Simulation summary

Within BEEF-vdW, V_Sc× (site 2 of 3) in Sc5ZrSb6 in C2/m (48-atom cell, from the pure elements) (remark: doubtful: it includes the strain energy of another functional's geometry) is found to have a defect formation energy of 2.5 eV.

Within LDA, Mg_Cu× in MgYNiCu in F-43m (32-atom cell, from the pure elements) (remark: doubtful: it includes the strain energy of another functional's geometry) is found to have a defect formation energy of 0.3 eV.

A neutral Sn vacancy in Ta3Sn in P4/mmm (32-atom cell, Ta-rich) was studied in rVV10 (remark: doubtful: it includes the strain energy of another functional's geometry), where its defect formation energy equals 2.6 eV.

V_Ga× (next to 3 Se and 1 Te) in Cu3Ga3Se2Te4 in Cc (24-atom cell, from the pure elements) was studied in HSE06 (remark: doubtful: it includes the strain energy of another functional's geometry), where its defect formation energy equals 3.4 eV.

V_Te× in ordered Mg0.25Cd0.75Te in I-42m (32-atom cell, from the pure elements) was studied in r2SCAN+rVV10 (remark: doubtful: it includes the strain energy of another functional's geometry), where its defect formation energy equals 3.2 eV.

Within HSE06, a neutral O vacancy (site 1 of 2) in La4Cu3S4O4 in Fmm2 (30-atom cell, from the pure elements) (remark: doubtful: it includes the strain energy of another functional's geometry) is found to have a defect formation energy of 2.2 eV.

V_Ge× (site 1 of 2) in Ge2Si3C3 in Pm (32-atom cell, from the pure elements) was studied in r2SCAN+SOC (remark: doubtful: it includes the strain energy of another functional's geometry), where its defect formation energy equals -0.4 eV.

A neutral H interstitial in Ta3Ti2VC6 in P-1 (24-atom cell, from the pure elements) was studied in r2SCAN, where its defect formation energy equals 1.3 eV.

Sc_i× in ScGaAlN3 in Cmc21 (24-atom cell, from the pure elements) was studied in MACE-MPA-0 (machine-learned potential), where its defect formation energy equals 2.8 eV.

Within HSE06+D3(BJ), V_Sb× (site 1 of 2) in Sb2SnSe5 in P1 (32-atom cell, from the pure elements) (remark: doubtful: it includes the strain energy of another functional's geometry) is found to have a defect formation energy of 1.6 eV.

Within HSE06, Ru_Cu× (site 3 of 3) in RuCu3Zn4 in P4/mmm (32-atom cell, from the pure elements) (remark: doubtful: it includes the strain energy of another functional's geometry) is found to have a defect formation energy of 0.6 eV.

Within r2SCAN, Sb_As× (site 1 of 2) in ordered GaP0.25As0.5Sb0.25 in Pm (32-atom cell, from the pure elements) is found to have a defect formation energy of 0.6 eV.

Within BEEF-vdW, V_Tl× in Tl3TaS3Se in R3m (32-atom cell, from the pure elements) (remark: doubtful: it includes the strain energy of another functional's geometry) is found to have a defect formation energy of 1.8 eV.

Within HSE06, Mg_Si× in Mg2Rh2Si in P4/mbm (40-atom cell, from the pure elements) (remark: doubtful: it includes the strain energy of another functional's geometry) is found to have a defect formation energy of 1.2 eV.

Within BEEF-vdW, Pt_Ti× (13-fold site) in Ti6PtGe2 in P-62m (27-atom cell, from the pure elements) (remark: doubtful: it includes the strain energy of another functional's geometry) is found to have a defect formation energy of 0.3 eV.

A neutral B interstitial in Ca2LaSe3 in P-3m1 (24-atom cell, from the pure elements) was studied in SOGGA (remark: doubtful: it includes the strain energy of another functional's geometry), where its defect formation energy equals 3.1 eV.